At the PBEsol on HSE06 geometries level, a vacant Al site in theta-aluminium oxide (charge -2, spin 1/2, on the Al site with 4 O at a mean 1.77 Å, about Cs symmetry, nucleus: Al with 6 O at 1.85 to 2.02 Å, 1.9 Å from the atom with the most spin, mean of 2 alike) shows an aluminum-27 nuclear quadrupole coupling eQV_zz/h of 3.63 MHz and an integrated spin magnetization in the atom's Voronoi volume of -0.004 electrons.

At the DD-PBE0 on HSE06 geometries level, a vacancy of Al in wurtzite AlN in P63mc (charge -2, spin 1/2, about Cs symmetry, nucleus: Al with 4 N at 1.86 to 1.90 Å, 1.88 Å from the atom with the most spin) shows an aluminum-27 nuclear quadrupole coupling eQV_zz/h of -5.00 MHz and an integrated spin magnetization in the atom's Voronoi volume of 0.003 electrons.